cubic Y₂O₃ in Ia3̄, Y-site W (WY), 8a site, 6-fold coordinated by O, average neighbour distance 2.28 Å, with elemental reservoirs
functional: r2SCAN with HSE06 band edges
remark: not checked against measurements
formation energy with the Fermi level at midgap: 4.88 eV
thermodynamically stable charge state at E_F = E_VBM + E_g/2: 2 e

Si, Ir on a lattice site (IrSi), chemical potentials referenced to the elemental phases
functional: rev-vdW-DF2 with HSE06 band edges
remark: not checked against measurements
formation energy with the Fermi level at midgap: 0.62 eV
thermodynamically stable charge state at E_F = E_VBM + E_g/2: 1 e

cristobalite-like GeSe₂ in I4̄2d, Ge-site Ta (TaGe), chemical potentials referenced to the elemental phases
functional: rev-vdW-DF2 with HSE06 band edges
remark: not checked against measurements
formation energy with the Fermi level at midgap: -0.18 eV
thermodynamically stable charge state at E_F = E_VBM + E_g/2: 1 e

alpha-SnO in P4/nmm, interstitial Zn, with the pure elements as reservoirs
functional: rev-vdW-DF2 with HSE06 band edges
remark: an unsure finite-size correction; a lower state may be missing; not checked against measurements
formation energy with the Fermi level at midgap: 2.63 eV
thermodynamically stable charge state at E_F = E_VBM + E_g/2: 1 e

LiNbO3-type LiTaO₃, Li-site B (BLi), chemical potentials referenced to the elemental phases
functional: rev-vdW-DF2 with HSE06 band edges
remark: not checked against measurements
formation energy with the Fermi level at midgap: 0.19 eV
thermodynamically stable charge state at E_F = E_VBM + E_g/2: 2 e

sinoite (Si₂ON₂), Si-site vanadium, chemical potentials referenced to the elemental phases
functional: rev-vdW-DF2 with HSE06 band edges
remark: not checked against measurements
formation energy with the Fermi level at midgap: 1.97 eV
thermodynamically stable charge state at E_F = E_VBM + E_g/2: 0.00 e

β-Ga2O3 in C2/m, As on O's site, on the 4i site with 3 Ga neighbours at a mean 1.87 Å, with the pure elements as reservoirs
functional: r2SCAN with HSE06 band edges
remark: not checked against measurements
formation energy with the Fermi level at midgap: 5.94 eV
thermodynamically stable charge state at E_F = E_VBM + E_g/2: 1 e

ZrO₂ in Pca2₁, Zr-site In (InZr), chemical potentials referenced to the elemental phases
functional: hybrid DFT (HSE06)
remark: a hybrid suits this metal reservoir poorly; not checked against measurements
formation energy with the Fermi level at midgap: 6.33 eV
thermodynamically stable charge state at E_F = E_VBM + E_g/2: -1 e
formation energy in the +1 charge state with the Fermi level at the valence band maximum: 7.22 eV
formation energy in the -1 charge state with the Fermi level at the valence band maximum: 9.10 eV

cubic SrTiO₃ in Pm3̄m, Sr-site Ni (NiSr), chemical potentials referenced to the elemental phases
functional: r2SCAN with HSE06 band edges
remark: not checked against measurements
formation energy with the Fermi level at midgap: 6.38 eV
thermodynamically stable charge state at E_F = E_VBM + E_g/2: 0.00 e

AlAs, Al-site Hf (HfAl), chemical potentials referenced to the elemental phases
functional: hybrid DFT (HSE06)
remark: a hybrid suits this metal reservoir poorly; not checked against measurements
formation energy with the Fermi level at midgap: 0.89 eV
thermodynamically stable charge state at E_F = E_VBM + E_g/2: 1 e
formation energy in the +1 charge state with the Fermi level at the valence band maximum: -0.16 eV
formation energy in the 0 charge state with the Fermi level at the valence band maximum: 1.63 eV

anatase (TiO₂), O-site C (CO), chemical potentials referenced to the elemental phases
functional: rev-vdW-DF2 with HSE06 band edges
remark: an unsure finite-size correction; not checked against measurements
formation energy with the Fermi level at midgap: 0.11 eV
thermodynamically stable charge state at E_F = E_VBM + E_g/2: 6 e

3C-SiC in F4̄3m, Si-site Al (AlSi), chemical potentials referenced to the elemental phases
functional: rev-vdW-DF2 with HSE06 band edges
remark: not checked against measurements
formation energy with the Fermi level at midgap: 1.33 eV
thermodynamically stable charge state at E_F = E_VBM + E_g/2: -1 e

alpha-TeO₂, Cl at an interstitial site (Clᵢ), chemical potentials referenced to the elemental phases
functional: hybrid DFT (HSE06)
remark: a lower state may be missing; not checked against measurements
formation energy with the Fermi level at midgap: 2.03 eV
thermodynamically stable charge state at E_F = E_VBM + E_g/2: -1 e
formation energy in the +1 charge state with the Fermi level at the valence band maximum: 1.28 eV
formation energy in the -1 charge state with the Fermi level at the valence band maximum: 4.13 eV

B-Ta2O5 in C2/c, interstitial As, with the pure elements as reservoirs
functional: rev-vdW-DF2 with HSE06 band edges
remark: a lower state may be missing; an unsure finite-size correction; not checked against measurements
formation energy with the Fermi level at midgap: 0.91 eV
thermodynamically stable charge state at E_F = E_VBM + E_g/2: 5 e

2H-MoSe₂, O at an interstitial site (Oᵢ), chemical potentials referenced to the elemental phases
functional: rev-vdW-DF2 with HSE06 band edges
remark: a lower state may be missing; not checked against measurements
formation energy with the Fermi level at midgap: -0.13 eV
thermodynamically stable charge state at E_F = E_VBM + E_g/2: 0.00 e

HfO2 in P42/nmc, interstitial Ti, with the pure elements as reservoirs
functional: r2SCAN with HSE06 band edges
remark: a lower state may be missing; not checked against measurements
formation energy with the Fermi level at midgap: -0.15 eV
thermodynamically stable charge state at E_F = E_VBM + E_g/2: 4 e